Computed values

| Compound | System | Method | Remark | Result |
|---|---|---|---|---|
| H-saturated 4H-SiC(0001̄) | neutral N atom on C's site, 0.98 nm² slab cell | r2SCAN+rVV10 | its electronic state is in doubt | Bader charge of the N atom (in the top atomic layer) -2.03 e |
| P21/c ZrO₂ with 6.25% of the cations replaced by Ce | epitaxially strained to the (001) plane of the polar phase at -1% biaxial strain, in its own lowest-energy orientation, single Zr₃₀Ce₂O₆₄ SQS | r2SCAN+rVV10 | - | effective coordination number (ECN) of Ce 6.6; average bond distance of Ce to its bonded neighbors 2.242 Å; effective coordination number (ECN) of Zr 6.7; average bond distance of Zr to its bonded neighbors 2.135 Å; effective coordination number (ECN) of O 3.4; average bond distance of O to its bonded neighbors 2.140 Å |
| amorphous gallium-zinc oxide (5:1 Ga:Zn) | Ga atom (neighbours O at 1.87 and 1.87 Å; H at 1.68 Å; nearest metal Ga at 2.93 Å; 1.6 Å from the defect) with the most spin in its sphere at an O vacancy holding one H (charge 0; as H on metal; the missing O was bonded to 3 Ga; nearest metals Ga at 1.6 Å, Ga at 1.8 Å, Ga at 2.3 Å, Ga at 3.4 Å and Ga at 3.5 Å) | LAK on r2SCAN geometries | a learned potential made the glass; this form is never the stable one in HSE06 | site-projected s spin magnetisation (PAW sphere) 0.205 electrons; np↑ − np↓ within the atomic PAW sphere 0.134 electrons; d spin density integrated over the atom's PAW sphere -0.002 electrons |
| single Cr atom on defective monolayer h-BN (free-standing, single B vacancy) | - | rev-vdW-DF2 on r2SCAN+rVV10 geometries | not checked against measurements; leaving the opening costs more | out-of-plane migration barrier through the layer from the landing site 1.43 eV |
| Cr(CO)₆/hydroxylated anatase TiO₂(001), terminal OH density 4.7 nm⁻² | 0.78 intact molecules per nm² | rev-vdW-DF2//r2SCAN+rVV10 | not checked against measurements; the real surface's reconstruction is left out | adsorbate binding energy Eb (more negative = stronger binding) -0.42 eV |
| Si | (Zn_Si–Cᵢ) defect complex, charge -1, spin 1/2, about C2v symmetry, nucleus: Si with 4 Si at 2.37 to 2.46 Å, 3.84 Å from the atom with the most spin, mean of 2 alike | DD-PBE0 on HSE06 geometries | a lower, rearranged state exists | integrated spin magnetization in the atom's Voronoi volume 0.003 electrons |
| reaction Mo(N(CH3)2)2* + O* → Mo(CH3NCH2)(N(CH3)2)* + OH* on Mo(321) | - | RPBE//rev-vdW-DF2 | - | transition-state energy relative to the separately adsorbed reactants 1.11 eV |
| HCOO adsorbed on Ru(0001) with an O precoverage of 11.8 nm⁻² | simulation cell of 1.02 nm² in the surface plane | optB88-vdW//rev-vdW-DF2 | the same calculation in rev-vdW-DF2 missed its lab check on clean surfaces | energy of formation from H₂O(g), CH₄(g) and H₂(g) 1.63 eV; adsorption energy penalty vs. the clean surface (positive = weaker binding) 1.09 eV |